r2SCAN+U predicts that Tl2WCl2F4 (C2/m) has a total magnetic moment per atom of 0.00 Bohr magnetons per atom. r2SCAN gives HfTi3Bi2 (C2/m) a total magnetic moment per atom of 0.00 Bohr magnetons per atom. r2SCAN gives Cs3AmF8 (I4/mmm) a total magnetic moment per atom of 0.33 Bohr magnetons per atom. r2SCAN predicts that Sc5IrIn4 (P4/mmm) has a total magnetic moment per atom of 0.05 Bohr magnetons per atom. r2SCAN+rVV10 predicts that CsMnSe2 (C2/c) has a total magnetic moment per atom of 0.00 Bohr magnetons per atom. r2SCAN+U predicts that CaLa3Co2O8 (Cm) has a total magnetic moment per atom of 0.00 Bohr magnetons per atom. r2SCAN predicts that CeMg2H7 (P41212) has a total magnetic moment per atom of 0.10 Bohr magnetons per atom. r2SCAN+U predicts that BaSr3Cu2Co2O12 (Cmm2) has a total magnetic moment per atom of 0.00 Bohr magnetons per atom. r2SCAN predicts that ScPuO4 (R-3m) has a total magnetic moment per atom of 0.50 Bohr magnetons per atom. r2SCAN+rVV10 predicts that Cs3Be2Cl8 (R-3m) has a total magnetic moment per atom of 0.08 Bohr magnetons per atom. r2SCAN+rVV10 predicts that GdZnInSe3 (Cmcm) has a total magnetic moment per atom of 0.00 Bohr magnetons per atom. r2SCAN gives YMn4Fe8 (I4/mmm) a total magnetic moment per atom of 0.00 Bohr magnetons per atom. r2SCAN predicts that La3AmZr4O14 (R-3m) has a total magnetic moment per atom of 0.27 Bohr magnetons per atom. r2SCAN predicts that CuMnSeS (R3m) has a total magnetic moment per atom of 0.00 Bohr magnetons per atom. r2SCAN gives Ba2CuTi2F14 (C2/c) a total magnetic moment per atom of 0.05 Bohr magnetons per atom. r2SCAN predicts that Sc6In2C (Fm-3m) has a total magnetic moment per atom of 0.15 Bohr magnetons per atom. r2SCAN gives Sc3Mg2Zr3 (Immm) a total magnetic moment per atom of 0.00 Bohr magnetons per atom. r2SCAN+rVV10 predicts that Pb2UCl8 (C2/m) has a total magnetic moment per atom of 0.18 Bohr magnetons per atom. r2SCAN+U+rVV10 predicts that Na2PbMnBr6 (R3) has a total magnetic moment per atom of 0.00 Bohr magnetons per atom. r2SCAN+U gives Na2BiCrF8 (Cmmm) a total magnetic moment per atom of 0.25 Bohr magnetons per atom. r2SCAN+U+rVV10 gives Cs2RbMoBr6 (Fm-3m) a total magnetic moment per atom of 0.00 Bohr magnetons per atom. r2SCAN gives Sc5RhIn4 (P4/mmm) a total magnetic moment per atom of 0.05 Bohr magnetons per atom. r2SCAN predicts that MnCo3Ga2 (P-3m1) has a total magnetic moment per atom of 0.00 Bohr magnetons per atom. r2SCAN+U+rVV10 gives CsCaTiCl6 (C2) a total magnetic moment per atom of 0.11 Bohr magnetons per atom. r2SCAN+U gives NaCaFeF6 (P321) a total magnetic moment per atom of 0.56 Bohr magnetons per atom. r2SCAN+rVV10 predicts that Cs2SrPaSe4 (P2/m) has a total magnetic moment per atom of 0.00 Bohr magnetons per atom. r2SCAN gives Ca6Rh2Ag (Immm) a total magnetic moment per atom of 0.06 Bohr magnetons per atom. r2SCAN+U gives KGdFeO3 (Cmcm) a total magnetic moment per atom of 0.50 Bohr magnetons per atom. r2SCAN predicts that BaNp2F11 (Ibam) has a total magnetic moment per atom of 0.00 Bohr magnetons per atom. r2SCAN predicts that Hf5Fe4Ni (P4/mmm) has a total magnetic moment per atom of 0.00 Bohr magnetons per atom. r2SCAN+U predicts that PbCd2Ni6Te3O18 (P63/m) has a total magnetic moment per atom of 0.00 Bohr magnetons per atom. r2SCAN predicts that BaNp2N4 (Fd-3m) has a total magnetic moment per atom of 0.57 Bohr magnetons per atom.